Calculated properties

Crystal	Space group	Theory	Remark	Result
Ba2F6Mg	P-3m1, trigonal	r²SCAN	without LO-TO splitting	maximum zone-center phonon frequency (no LO-TO splitting) 454 cm⁻¹
ClHKNaO	Pm, monoclinic	HSE	doubtful: it includes the strain energy of another functional's geometry	ΔHf -1.61 eV atom⁻¹